r2SCAN on PBEsol geometries gives randomly distributed Co vacancies in cobalt silicide (Co₂Si) (Pnma) (18% of Co sites or 12.0 defects per 100 total sites, initial magnetic moments parallel) (remark: any ferromagnetism of this host is weak, and may not be real; a cell changed shape, which a film might not allow; this functional tends to overestimate metals' moments) a site-averaged absolute magnetic moment of 0.38 μB and a largest absolute magnetic moment on any atom of 1.41 μB.

RPBE//rev-vdW-DF2 gives SiH₂Cl₂(ad) → SiHCl₂(ad) + H(ad) on Co/Si-terminated CoSi(100) precovered with 8.5 × 10¹⁴ Cl atoms/cm² (1.17 nm² surface supercell) (remark: the surface itself rearranges; getting through the layer probably has a higher barrier) an Ea of the reverse step, with the products adsorbed apart as the reference of 0.02 eV.

RPBE//rev-vdW-DF2 predicts that the surface reaction Rh(acac)(CO)₂* -> Rh(CO)₂* + acac* on the (111) surface of Rh precovered with 5.1 C₂H₅ per nm² (1.57 nm² cell, acac: acetylacetonate) (remark: the barrier may be too high, as the path starts above the reactants' lowest state; a lower path may have been missed) has an ETS relative to the gas-phase reactant of 4.74 eV.

PBEsol on HSE06 geometries gives Cl_O-Ta_Zr in monoclinic ZrO₂ (charge -1, spin 1/2, on the O site with 3 Zr at a mean 2.09 Å, about C1 symmetry, nucleus: Zr with 7 O at 2.07 to 2.30 Å, 3.39 Å from the atom with the most spin) (remark: hardly checked against measurements for such a metal; this charge is never the stable one; the isotropic part lacks core polarization) an anisotropic component (A∥ − A_iso)/2 of the ⁹¹Zr hyperfine tensor of 0.67 MHz.

RPBE ΔSCF on r2SCAN+rVV10 geometries predicts that a Cl atom (in BCl2; bonded to B, and to Ti of the surface; one of 2 alike) of the adsorbed product of the step BCl3 → BCl2* + Cl* on bare TiN (100) substrate (areal coverage of 0.86 per square nanometer) (remark: its lab check passed, but had no case like this; the product may have lower forms) has a BE(Cl 2p3/2) relative to the Fermi edge with single-line experimental calibration of 199.69 eV.

r2SCAN+rVV10//rev-vdW-DF2 predicts that the reaction Ir(cyclo[CH2CHCHCHCHCH])(MeCp)* → Ir(MeCp)* + cyclo[CH2CHCHCHCHCH]* on Ir(100) (remark: the same calculation in rev-vdW-DF2 missed its lab check; a bond is so stretched that an adsorbate may be little more than its pieces; an adsorbate's ring lies on the surface, and has nearly left its metal; the barrier may be too low, as DFT didn't follow the whole path) has an activation energy (Ea) relative to the adsorbed reactant state of 0.44 eV.

HSE06 on r2SCAN geometries predicts that an O atom (bonded to 2 In and 1 Ga; 3.50 Å from the defect) at interstitial H (charge +1; as a hydroxyl; nearest metals Ga at 2.5 Å, Ga at 2.5 Å, Zn at 2.9 Å, In at 3.0 Å and In at 4.0 Å) in amorphous phase of In-Ga-Zn-O with 1:2:1 cation stoichiometry (remark: such values missed their lab check; a learned potential made the glass; includes a lasting rearrangement of the glass) has a ¹⁷O quadrupole coupling constant (C_Q) of 5.92 MHz.

HSE06 on r2SCAN geometries gives an extra Ni atom in borophosphosilicate glass with three B and two P to 14 Si (mean over cells' lowest sites) (remark: not checked against measurements; the glass is a bond-switching model) a trap level Et − Ev (2+/+) of 2.17 eV and a trap level Et − Ev (+/−) of 4.95 eV.

r2SCAN+rVV10 predicts that the reaction Ga* + 3 F* + 2 CF3COOH(g) → Ga vacancy + GaF(CF3COO)2(g) + 2 HF(g) at a top Ga atom (originally bonded to 5 F) on fivefold-coordinated site on GaF₃(011̄2) (surface unit cell of 2.01 nm²) (remark: this method missed its lab check on which materials etch) has an overall energy of reaction per atom etched of 4.32 eV.

r2SCAN+rVV10//rev-vdW-DF2 predicts that the SiCl₄* → SiCl₃* + Cl* step on Si-terminated CoSi₂(111) at a PF₃ precoverage of 1.8 nm⁻² (1.12 nm² surface supercell) (remark: the same calculation in rev-vdW-DF2 missed its lab check on clean surfaces' barriers) has an activation energy (Ea) relative to the adsorbed reactant state of 1.36 eV, an ETS relative to the gas-phase reactant of 0.86 eV and a change in transition-state energy from the clean surface, with both energies relative to the gas of 0.21 eV.

HSE06 predicts that Be_Si-Ti_Si in 4H-SiC (P6₃mc) (most favourable atomic arrangement for each defect charge) (remark: the spin is unsure; not checked against measurements) has an ε(0/-1) − E_VBM at ΔV/V = -1.5% (hydrostatic) of 0.488 eV, an ε(0/-1) − E_VBM at ΔV/V = +1.5% (hydrostatic) of 0.459 eV, a Fermi level above EV at which the stable charge state changes between 0 and -1, with -2% biaxial strain in the (001) plane of 0.455 eV, a Fermi level above EV at which the stable charge state changes between 0 and -1, with +2% biaxial strain in the (001) plane of 0.347 eV, a (0/-1) charge transition level above the VBM at -1% strain under uniaxial stress along [100], most favorable defect orientation of 0.423 eV and a (0/-1) charge transition level above the VBM at +1% strain under uniaxial stress along [100], most favorable defect orientation of 0.434 eV.

r2SCAN on HSE06 geometries predicts that Y on Ge's site next to Y on Ge's site in alpha-quartz GeO2 (P3121) (charge -1, spin 1/2, about C1 symmetry, nucleus: Ge with 5 O at 1.78 to 1.93 Å, 1.81 Å from the atom with the most spin) (remark: this charge is never the stable one) has a ⁷³Ge quadrupolar coupling constant of 33.0 MHz and a net unpaired spin inside the atomic Voronoi polyhedron of -0.016 electrons.

HSE06 (partly with r2SCAN force constants) + T-matrix and Boltzmann transport gives a Pᵢ center in monoclinic HfO₂ (P2₁/c) (q = +3, n_def = 1 × 10²⁰ cm⁻³, no scattering by free carriers) (remark: the same calculation in r2SCAN missed its lab check on dopants that give free carriers; the defect's scattering is probably a little low; the host's anharmonic force constants fit less well than usual) a mean defect scattering rate of 1.5 THz phonons of 6.9 ns⁻¹, a mean defect scattering rate of 2 THz phonons of 27 ns⁻¹, a mean defect scattering rate of 3 THz phonons of 120 ns⁻¹, a mean defect scattering rate of 4 THz phonons of 150 ns⁻¹, a mean defect scattering rate of 6 THz phonons of 170 ns⁻¹ and a mean defect scattering rate of 8 THz phonons of 200 ns⁻¹.

rev-vdW-DF2 predicts that the TaBr₅* → TaBr₄* + Br* step on Si-terminated TaSi₂(101̄2) at a N(CH₃)₂ precoverage of 3.9 nm⁻² (1.53 nm² surface supercell) (remark: the surface itself rearranges) has a Ta-Br bond length in the transition state (breaking bond) of 3.20 Å, an abs(ν_imag) at the TS, rigid slab of 54 1/cm, a net adsorbate charge at the transition state from Bader analysis of -0.65 e and a zero-point energy correction to the forward activation energy of -0.01 eV.

ωB97X-D3(BJ) predicts that gas-phase abstraction from CrO₂Cl₂ by SiH₃ to form CrO₂Cl and SiH₃Cl has a bond length r(Cr–Cl) (reactant 1, reacting bond) of 2.11 Å, a MBO of the reacting Cr–Cl bond in reactant 1 of 1.05 and a Hirshfeld partial charge on the Cr atom of the first reactant of 0.70 e.

r2SCAN+rVV10 gives the band of the Si-O stretch of OH bonded to Si (the lower in wavenumber of 2 such; 2 modes per cell) at the reacting site after the step O-Ru(C5H5)* + HCOOH → O-Ru(O2CH)* + CpH (earlier: RuCp2 binds at O-H and loses Cp as CpH) on (101) surface of α-cristobalite SiO₂ with 4.9 Q³ silanols/nm² (1.6 nm² supercell) (remark: the product may have lower forms) a mean bond length ⟨r⟩ of the stretching bonds of 1.628 Å, a bond-parallel Cartesian force constant k∥ between the two bonded atoms of 26.2 eV/Å² and a portion of the band attributable to the stated motion of 76 %.

r2SCAN+rVV10 gives Y,Ta-codoped polar orthorhombic Hf₀.₅Zr₀.₅O₂ (Pca2₁) with 6.25% Y and 6.25% Ta on the cation sites (biaxially strained (+2%) (001) film, single Hf₁₄Zr₁₄Y₂Ta₂O₆₄ SQS, coherent polarization reversal through the tetragonal structure) (remark: not checked against measurements; the tetragonal structure is no minimum here, so the path may pass by others) a reaction energy of polarization switching, E_final − E_initial, without dopant rearrangement of -4.4 meV per formula unit and a switched charge density along c divided by two (Ps) of 44.7 μC/cm².

HSE06 on r2SCAN geometries gives a Zn atom (bonded to 4 O; 3.79 Å from the defect) at an O vacancy with one H 4.0 Å away (charge -1; as H on metal; the missing O was bonded to 1 In, 1 Ga and 1 Zn; the metals nearest to the vacant site are Ga at 1.4 Å, In at 1.7 Å, Zn at 2.2 Å, Zn at 3.3 Å and In at 3.5 Å) in InGaZnO₄ (amorphous) (remark: such values missed their lab check; a learned potential made the glass; metals trap two of the electrons, and in HSE06 such forms are almost never as stable as charge +1) a ⁶⁷Zn quadrupole coupling constant (C_Q) of 17.6 MHz.

r2SCAN+rVV10 on rescaled r2SCAN geometries predicts that a Fᵢ center in titanium tantalum nitride (TiTaN₂) (I4₁/amd) (P_F₂ = 1 bar, solid solution only, compounds not considered) (remark: not checked against measurements; the real crystal is probably full of vacancies, unlike this ideal one) has a base-10 logarithm of the solid solubility of fluorine at 100 °C in atoms per matrix atom of -20.1, a base-10 logarithm of the solid solubility of fluorine at 400 °C in atoms per matrix atom of -13.0 and a base-10 logarithm of the solid solubility of fluorine at 800 °C in atoms per matrix atom of -9.6.

r2SCAN gives an O atom (bonded to 2 In and 1 Zn; 2.72 Å from the defect) at interstitial H (charge -1; as a hydroxyl; nearest metals Zn at 2.5 Å, In at 2.6 Å, In at 2.9 Å, In at 2.9 Å and In at 3.0 Å) in amorphous InZnO_x (In/Zn = 5/1) (remark: such values missed their lab check; a learned potential made the glass; it may ionize in a larger cell; metals trap two of the electrons, and in HSE06 such forms are almost never as stable as charge +1) a ¹⁷O quadrupole coupling constant (C_Q) of 4.26 MHz and an EFG tensor asymmetry of 0.47.

HSE06 gives N_O-N_O in HfSiO₄ (I4₁/amd) (charge -1, spin 1/2, about C1 symmetry, nucleus: Si with 3 O at 1.62 to 1.63 Å and 1 N at 1.70 Å, 1.7 Å from the atom with the most spin) (remark: this charge is never the stable one) a net unpaired spin inside the atomic Voronoi polyhedron of 0.013 electrons, a spin-up minus spin-down s occupation in the atom's PAW sphere of -0.003 electrons, a p-projected spin magnetization within the atom's PAW sphere of -0.003 electrons and a d-projected spin magnetization within the atom's PAW sphere of 0.009 electrons.

DD-r2SCAN predicts that a Sr_Hf center in hafnium zirconium oxide (HfZrO₄) (Pc) (net spin moment: 1 μB for charge -1, 0 μB for charge -2) (remark: one charge is never the lowest (negative U); such values missed their lab check) has an effective phonon frequency ħΩ for charge state -1 in the -1/-2 configuration coordinate diagram of 32 meV, a Franck–Condon energy EFC in final charge state -2, from the ground-state geometry of initial charge state -1 of 1.69 eV, a dimensionless Huang–Rhys coupling constant S for the defect relaxing in charge state -2 from its charge -1 geometry of 46, an effective phonon frequency ħΩ for charge state -2 in the -1/-2 configuration coordinate diagram of 33 meV and an emission linewidth at 0 K for electron capture by the -1 charge state of 0.65 eV.

PW6B95-D3(BJ)//ωB97X-D3(BJ) gives RuF₅ + CH₃CH(CH₃)OH → Ru(CH₃CH(CH₃)O)F₄ + HF (protonolysis, gas phase) (remark: the same calculation in ωB97M-V missed its lab check on activation energies; the saddle lies below the separated products) an enthalpy of activation at 298 K relative to the separated reactants on the quartet path of -92.1 kJ mol⁻¹.

r2SCAN with a full core hole predicts that an O atom (neighbours Ga at 1.86 Å (which has 4 O), Ga at 1.90 Å (5 O), In at 2.10 Å (6 O)) in amorphous InGaO_x (In/Ga = 1/1) (quenched structure 7, no defects, broadening of 1 eV, energy axis shifted so the ZnO peak matches experiment) (remark: not checked against measurements; a learned potential made the glass) has a cross section at the 1st of 2 maxima in the O K-edge NEXAFS spectrum of 1.03 Mb and a cross section at the 2nd of 2 maxima in the O K-edge NEXAFS of 1.14 Mb.

r2SCAN gives substitutional Pt on the Si site near the Si(001) surface covered with SiO₂ (at a depth of 3.6 Å in the Si from interface 1) (remark: one site in one model) an Et − Ev (0/-1), Si of 0.60 eV.

PBEsol on HSE06 geometries gives As_Ga-Ga_As in gallium arsenide (GaAs) (charge -1, spin 1/2, about C3v symmetry, nucleus: As with 4 Ga at 2.45 to 2.46 Å, 3.93 Å from the atom with the most spin, mean of 6 alike) (remark: this charge is never the stable one; rough, as it's sensitive to the k-mesh) a quadrupole coupling constant e²qQ/h of ⁷⁵As of 6.65 MHz.

r2SCAN predicts that B bound to the N vacancy in tungsten nitride (WN) (Pm3̄m) (B adjacent to 6 W) (remark: not checked against measurements; a site further from the vacancy may bind it more) has an Eb of interstitial B to the vacancy (no ZPE, Eb > 0 for attraction) of -0.04 eV and a vacancy trapping energy of interstitial boron with zero-point correction (positive when trapping is favorable) of -0.04 eV.

PBEsol on r2SCAN+rVV10 geometries predicts that a shorted capacitor of wurtzite Al0.67Sc0.33N (0001) between Ru(0001) electrodes (8 cation planes thick, ordered alloy with zigzag chains of the rarer cation, hcp Ru strained to fit the film, abrupt single-domain model, with 1 N added for each outermost cation at its top interface, polarized away from the top interface) (remark: not checked against measurements) has an electron barrier shift ΔΦe at the upper interface (nonstoichiometric minus stoichiometric) of 0.91 eV.

transition-state theory on RPBE with PBEsol's prefactor gives a single Pt atom adsorbed at the B step edge (triangular microfacet) of Hf(0001) (remark: the same calculation in r2SCAN+rVV10 missed its lab check on barriers; the prefactor is assumed, and may be tenfold off) a kex,down per path (T = 25 °C) of 0.0080 s⁻¹, a kex,down per path (T = 100 °C) of 6.3 s⁻¹, a kex,down per path (T = 250 °C) of 12000 s⁻¹ and a kex,down per path (T = 400 °C) of 840000 s⁻¹.

r2SCAN on HSE06 geometries gives Tc on Mg's site in MgO (Fm-3m) (charge 0, spin 1/2, about D4h symmetry, nucleus: Tc with 6 O at 2.15 to 2.21 Å, part of the defect and with the most spin) a net unpaired spin inside the atomic Voronoi polyhedron of 0.821 electrons.

r2SCAN predicts that an O atom (bonded to 1 Ga and 3 Zn; 3.88 Å from the defect) at interstitial H (charge -1; as a hydroxyl; nearest metals Zn at 2.6 Å, Ga at 2.6 Å, Zn at 2.7 Å, Zn at 2.8 Å and Ga at 2.9 Å) in amorphous GaZnO_x (Ga/Zn = 1/1) (remark: such values missed their lab check; a learned potential made the glass; metals trap two of the electrons) has a ¹⁷O quadrupole coupling constant (C_Q) of 2.13 MHz and an EFG tensor asymmetry of 0.75.

harmonic transition-state theory on rev-vdW-DF2 predicts that the reaction Ni(dmap)2* → Ni(CH3N(CH3)CH2C(CH3)O)(dmap)* + H* on Al/Ni-terminated NiAl(110) precovered with 2.4 CH3 per nm² (1.64 nm² cell, dmap: 1-dimethylamino-2-propoxide) (remark: this method missed its lab check on clean surfaces' barriers; may be too fast, as any rise to the separated fragments isn't counted) has a log10(kf/s⁻¹) at 200 °C of 0.8, a log10(kf/s⁻¹) at 300 °C of 2.9 and a log10(kf/s⁻¹) at 400 °C of 4.4.